{"formula": "LiGeNbO5", "sg": "Pnma", "case": "holes", "xc": "HSE06 + spin-orbit coupling", "thermoelectric power (TEP) at 300 K with doping of 1e+18 per cubic centimetre [uV/K]": 681, "thermoelectric power (TEP) at 300 K with doping of 1e+19 per cubic centimetre [uV/K]": 483, "thermoelectric power (TEP) at 300 K with doping of 1e+20 per cubic centimetre [uV/K]": 288, "thermoelectric power (TEP) at 300 K with doping of 1e+21 per cubic centimetre [uV/K]": 114}